Computed values

WC gives TiAg2Cu3Al4(010) (#8) (6.2 Å thick layer) a WF of 4.11 eV.
hybrid DFT (HSE06) gives a slab cut parallel to the (10-11) plane of Mg2LaAs2 (film thickness ~10 Å, plane indexed on the ordered lattice, Sb replacing the outermost As atoms) a WF of 4.65 eV.